r²SCAN+D3(BJ)-ATM predicts that the (11-20) surface of V4AuC2S in P-6m2 (4.5 Å film) has a density of states within about 0.2 eV of the Fermi energy of 0.740 states/eV per atom.

r²SCAN+rVV10 predicts that rhombohedral PdFeLa2O6(11-20) surface in R-3 (11.3 Å thick) (remark: not the ground state) has a density of states within about 0.2 eV of the Fermi energy of 0.112 states/eV per atom, a spin polarisation in the vicinity of the Fermi level of 98.17 % and a largest local magnetic moment (spin contribution) of 3.610 Bohr magnetons.

DFT-PBEsol predicts that tetragonal Al2CuNiRu(110) surface in I4mm (8.4 Å thick) has a density of states within about 0.2 eV of the Fermi energy of 0.578 states/eV per atom.

DFT (r2SCAN) gives tetragonal ordered Zr0.8Ti0.2C(110) surface in I4/mmm (6.9 Å thick) a density of states within about 0.2 eV of the Fermi energy of 0.148 states/eV per atom.

DFT-PBEsol gives a slab cut parallel to the (101) plane of Zn2Cu4Ca (~8 Å thick, indexed on the ordered crystal's axes) a density of states within about 0.2 eV of the Fermi energy of 0.431 states/eV per atom.

OFR2 gives rhombohedral InNi2Y in R-3m a density of states within about 0.2 eV of the Fermi energy of 0.642 states/eV per atom and an average vF of 4.752 10⁵ m/s.

hybrid DFT (HSE06) predicts that orthorhombic YB2C(100) surface in Pbam (13.4 Å thick) has a density of states within about 0.2 eV of the Fermi energy of 0.146 states/eV per atom.

DFT (r2SCAN) predicts that the (001) surface of Cr6Rh5Pt in Immm (16.7 Å film) has a density of states within about 0.2 eV of the Fermi energy of 1.011 states/eV per atom, a spin polarisation in the vicinity of the Fermi level of 35.05 % and a largest local magnetic moment (spin contribution) of 3.431 Bohr magnetons.